DFT results

a slab model of the orthorhombic Pbcn ZrO₂ (100) surface (free-standing, 6 cation layers) (indexed on a 5.0 × 5.6 × 5.2 Å cell, bare) was studied in HSE06 on r²SCAN+rVV10 geometries (remark: this method missed its lab check; the Pbcn crystal isn't quite a minimum; it may have no barrier to the lower form; only metastable; the k-mesh can miss a band edge), where its bulk-referenced ionization potential (average of the two surfaces) equals 8.66 eV.